HSE06 predicts that CrAs2Se6 (space group R3) ((0001)-plane biaxial strain: +2.4%) has a theoretical band gap of 0.00 eV. revTPSS predicts that Au2In2Sb (space group P3m1) (under 2 GPa) has a density of states N(E) averaged over approximately EF ± 0.2 eV of 0.393 states/eV per atom. r2SCAN predicts that Zn2PtO4 (space group Imma) (Imma-ordered, unlike-pair fraction 62%) has an atomic volume of 11.0 Å³ per atom. HSE06 predicts that AgMnS2 (space group P63/mmc) (remark: doubtful) has a theoretical band gap of 0.88 eV. r2SCAN predicts that TaW2Cu (space group Fm-3m) has an atomic volume of 15.5 Å³ per atom. HSE06 gives CrAu2 (space group Pnma) (under 6 GPa) a theoretical band gap of 0.00 eV. SCAN predicts that MgZn3S3Te (space group P3m1) (remark: doubtful: it includes the strain energy of another functional's geometry) has a ΔEf of -0.95 eV atom⁻¹. PBEsol predicts that ordered Mg0.25Zn0.75Ni (space group P4/mmm) has a compression modulus of 149 GPa. SOGGA predicts that MnFe3PtNi (space group Pmm2) (at 7.5 GPa) (remark: doubtful) has a density of states N(E) averaged over approximately EF ± 0.2 eV of 0.963 states/eV per atom, a spin polarization near the Fermi level of -12.39 % and a max. atomic spin moment ms of 2.532 μ_B. r2SCAN predicts that BaMnBi2O8 (space group C2/m) has a max. atomic spin moment ms of 2.762 μ_B. PBEsol gives Ir5Au (space group P4/mmm) an atomic volume of 14.6 Å³ per atom. MVS predicts that Sc3CoAg2 (space group Cmmm) ((001)-plane biaxial strain: +2.4%) has a density of states N(E) averaged over approximately EF ± 0.4 eV of 0.742 states/eV per atom. rMS-RPBEl gives ZrVS2Se2 (space group P-6m2) (lattice parameters set to MoVS2Se2 values) a net spin moment of 0.16 μB/atom. AM05 predicts that Ti4CrMoCo2 (space group P4/mmm) has a density of states N(E) averaged over approximately EF ± 0.2 eV of 1.058 states/eV per atom, a spin polarization near the Fermi level of -0.17 % and a max. atomic spin moment ms of 0.451 μ_B. B3PW91 gives C4Cl4S3 (space group P-1) (under 2 GPa) a theoretical band gap of 3.30 eV. optPBE-vdW gives PdAgSn6 (space group R-3) a density of states N(E) averaged over approximately EF ± 0.2 eV of 0.456 states/eV per atom. PET-MAD-S 1.6 (machine-learned potential) gives KLiZn3O4 (space group Cm) (+1.5% biaxial (001) strain at constant perpendicular cell length) an E(ε) − E(0) of 3.423 meV atom⁻¹ and an average in-plane stress (tensile positive) of 2.904 GPa. HISS predicts that Mn3Sn (space group P63/mmc) (shear strain of +1.2% between the [0001] and [1-100] directions) has a net spin moment of 2.80 μB/atom. SCAN gives YCuTe2 (space group C2/m) (remark: doubtful: it includes the strain energy of another functional's geometry) a ΔEf of -1.02 eV atom⁻¹. GW (G₀W₀@r²SCAN) predicts that Zn2SnPbW2O12 (space group P-3) has a theoretical band gap of 2.46 eV. TM gives W2Zr3N5 (space group P-6m2) a density of states N(E) averaged over approximately EF ± 0.2 eV of 0.256 states/eV per atom. LMBJ gives BaSrSe2O8 (space group P-3m1) (remark: doubtful) a directional harmonic mean hole mass ⟨1/mh*⟩⁻¹ of 4.517 m₀. LDA gives monoclinic benzene (C6H6) (space group P21/c) (under 1 GPa) (remark: doubtful) a directional harmonic mean hole mass ⟨1/mh*⟩⁻¹ of 1.952 m₀. MS-B86bl predicts that NbRuGe (space group P-6m2) has a ΔEf of -0.47 eV atom⁻¹. LDA gives BaRu2Ga5 (space group Immm) (+1% biaxial strain in the (001) plane) a density of states N(E) averaged over approximately EF ± 0.2 eV of 0.511 states/eV per atom. r2SCAN gives MgCd2Te3 (space group C2) (+3% shear strain between [100] and [010]) a directional harmonic mean hole mass ⟨1/mh*⟩⁻¹ of 0.426 m₀, an E(ε) − E(0) of 1.485 meV atom⁻¹ and a shearing stress of 0.511 GPa. PBEsol gives In5GaAs3Sb3 (space group Pmm2) ((100)-plane biaxial strain: -0.75%) a 589 nm reflectivity of 41.33 %, a refractive index n (λ = 589 nm) of 3.933, a refractive index n (λ = 193 nm) of 0.786 and an imaginary part of the refractive index at 193 nm of 2.159. PBEsol predicts that MoPt2Cu (space group I4/mmm) has a density of states N(E) averaged over approximately EF ± 0.2 eV of 0.793 states/eV per atom and an average electron speed at the Fermi level of 3.114 10⁵ m/s. MACE-MPA-0 (machine-learned potential) predicts that Rh3Cu2 (space group R-3m) has a G_Hill of 85.47 GPa, an isotropic Young's modulus in the Voigt–Reuss–Hill (VRH) scheme of 224.1 GPa, an elastic stiffness coefficient c11 of 342.6 GPa, an elastic stiffness coefficient c12 of 143.5 GPa, an elastic stiffness coefficient c13 of 119.5 GPa and an elastic stiffness coefficient c33 of 331.3 GPa. r2SCAN predicts that Fe5Al3 (space group Cmmm) (+1.5% axial strain in the [001] direction) (remark: doubtful: it relaxed to a cell whose proportions differ from the given one's by over 8%) has a density of states N(E) averaged over approximately EF ± 0.2 eV of 0.630 states/eV per atom, a spin polarization near the Fermi level of -40.78 %, a max. atomic spin moment ms of 2.780 μ_B, an E(ε) − E(0) of 1.687 meV atom⁻¹ and a stress along the uniaxial loading direction (positive for tension) of 3.563 GPa. PBEsol+DMFT gives Co3FeNi2 (space group P3m1) a maximum long-time d-shell magnetic moment in the paramagnetic phase of 1.308 μ_B, a largest equal-time local magnetic moment of any d shell of 2.192 μ_B and a mass enhancement m*/m of 2.190. HSE03 gives MgTaRuCu (space group F-43m) a theoretical band gap of 0.00 eV.